Simulation summary

We ran r²SCAN-D4//ωB97X-D3(BJ) on the gas-phase dissociative ionization e⁻ + SeH(SMe) → Se(SMe) + H⁺ + 2 e⁻ (remark: not checked against measurements) and found that its 0 K thermochemical threshold energy is 16.23 eV.